Calculations on CdHgZn6Te7Se in Cm with Stillinger-Weber (force field) yield a G_VRH of 20.39 GPa, a Young's modulus (Voigt–Reuss–Hill average) of 54.18 GPa, a Γ-point frequency of the computational cell's topmost phonon branch of 294.5 cm^-1, a ΔH_mix relative to CdHgZn6Te8 (Cm) and CdHgZn6Se8 (Cm) of 10.09 meV atom⁻¹, a Poisson's ratio (Hill) of 0.329 and an aggregate compressional wave velocity V_P of 3.637 km/s.
Calculations on Al_Cu (site 2 of 2) in BaCu3O4 in Cmmm (1 in 12) with PBEsol yield an energy of substitution of -4.44 eV.
With HSE06, we obtain for a ScTiTaO6(100) slab in P4_2nm (7.1 Å film) a calculated minimum direct energy gap of 4.408 eV.
Calculations on Vac_Se⁰ in Co3Se4O10Cl2 in C2/m (38-atom cell) with PBE0 (remark: doubtful) yield a calculated width of the largest electronic gap close to E_F of 2.004 eV.